First-principles data

[r²SCAN+rVV10] vitreous Hf2Si2O5N2, reaction Si-O + HBr → Si-Br + H-O of one molecule with one Si-O bond, initial state with the molecule adjacent, one site selected for a low TS, site geometry: d(Si–O) = 1.61 Å, ∠Si–O–Si = 176°, neighbors: 3 O + 1 N (attacked Si), 2 Si (leaving O) (remark: a learned potential made the glass; other bonds change too): distance from the attacked Si to the leaving O = 1.62 Å, distance from the attacked Si to the molecule's Br = 3.57 Å, distance from the molecule's Br to the transferred H = 1.45 Å, distance from the leaving O to the transferred H = 2.48 Å
[r²SCAN+rVV10] borophosphosilicate glass with three B and two P to 14 Si (modelled as Si28B6P4O75), reaction Si-O + HBr → Si-Br + H-O of one molecule with one Si-O bond, at one 1.6 Å bond picked for a low product, with the attacked Si bonded to 4 O, and the leaving O to 1 B and 1 Si at an angle of 140° to the bond, with the molecule beside it, before it reacts (remark: the glass is a bond-switching model): distance from the attacked Si to the leaving O = 1.60 Å, distance from the attacked Si to the molecule's Br = 4.33 Å, distance from the molecule's Br to the transferred H = 1.42 Å, distance from the leaving O to the transferred H = 2.86 Å
[r²SCAN+rVV10] amorphous La2Si2O7, reaction Si-O + NH3 → Si-NH2 + H-O of one molecule with one Si-O bond, at one 1.61 Å bond picked as typical, with the attacked Si bonded to 4 O, and the leaving O to 1 Si and 2 La at angles of 95° and 139° to the bond, in the product (remark: a learned potential made the glass; other bonds change too; the attacked bond doesn't fully break): distance from the attacked Si to the leaving O = 1.85 Å, distance from the attacked Si to the molecule's N = 1.80 Å, distance from the molecule's N to the transferred H = 3.36 Å, distance from the leaving O to the transferred H = 0.99 Å
[r²SCAN+rVV10] amorphous HfSiO4, reaction Si-O + NH3 → Si-NH2 + H-O of one molecule with one Si-O bond, at one 1.59 Å bond picked for a low transition state, with the attacked Si bonded to 4 O, and the leaving O to 1 Si and 1 Hf at an angle of 117° to the bond, with the molecule beside it, before it reacts (remark: a learned potential made the glass; other bonds change too): distance from the attacked Si to the leaving O = 1.61 Å, distance from the attacked Si to the molecule's N = 3.11 Å, distance from the molecule's N to the transferred H = 1.03 Å, distance from the leaving O to the transferred H = 1.85 Å
[r²SCAN+rVV10] a-SiO2 (normal density, bond-switching model), reaction Si-O + HBr → Si-Br + H-O of one molecule with one Si-O bond, molecular precursor state at one 122° Si–O–Si bridge selected for a low transition state, bond to be broken 1.62 Å, 4 O on the attacked Si, 2 Si on the leaving O (remark: the glass is a bond-switching model): distance from the attacked Si to the leaving O = 1.64 Å, distance from the attacked Si to the molecule's Br = 3.56 Å, distance from the molecule's Br to the transferred H = 1.44 Å, distance from the leaving O to the transferred H = 1.83 Å
[r²SCAN+rVV10] amorphous silicon oxycarbide with 9% C and no H (modelled as Si42C10O64), reaction Si-O + CH3OH → Si-OCH3 + H-O of one molecule with one Si-O bond, at one 1.67 Å bond picked as typical, with the attacked Si bonded to 3 O and 1 C, and the leaving O to 2 Si at an angle of 131° to the bond, with the molecule beside it, before it reacts (remark: the glass is a bond-switching model; other bonds change too): distance from the attacked Si to the leaving O = 1.67 Å, distance from the attacked Si to the molecule's O = 6.49 Å, distance from the molecule's O to the transferred H = 0.97 Å, distance from the leaving O to the transferred H = 5.27 Å
[r²SCAN+rVV10] vitreous CaMgSi2O6, reaction Si-O + NH3 → Si-NH2 + H-O of one molecule with one Si-O bond, at one 1.6 Å bond picked as typical, with the attacked Si bonded to 4 O, and the leaving O to 1 Si, 1 Mg and 1 Ca at angles of 118° and 144° to the bond, in the product (remark: a learned potential made the glass; other bonds change too): distance from the attacked Si to the leaving O = 3.18 Å, distance from the attacked Si to the molecule's N = 1.74 Å, distance from the molecule's N to the transferred H = 2.51 Å, distance from the leaving O to the transferred H = 0.97 Å
[r²SCAN+rVV10] organosilicate glass (SiCOH) with one methyl group to three Si (modelled as Si30C10O55H30), reaction Si-O + HBr → Si-Br + H-O of one molecule with one Si-O bond, at one 1.61 Å bond picked as typical, with the attacked Si bonded to 4 O, and the leaving O to 2 Si at an angle of 138° to the bond, in the product (remark: the glass is a bond-switching model): distance from the attacked Si to the leaving O = 2.58 Å, distance from the attacked Si to the molecule's Br = 2.21 Å, distance from the molecule's Br to the transferred H = 3.26 Å, distance from the leaving O to the transferred H = 0.97 Å
[r²SCAN+rVV10] B-doped silica glass with B/Si = 4/15 (simulated as Si30B8O72), reaction Si-O + H2 → Si-H + H-O of one molecule with one Si-O bond, at one 1.63 Å bond picked for a low transition state and for a low product, with the attacked Si bonded to 4 O, and the leaving O to 1 B and 1 Si at an angle of 137° to the bond, in the product (remark: the glass is a bond-switching model): distance from the attacked Si to the leaving O = 2.84 Å, distance from the attacked Si to the molecule's attacking H = 1.47 Å, distance from the molecule's attacking H to the transferred H = 2.24 Å, distance from the leaving O to the transferred H = 0.97 Å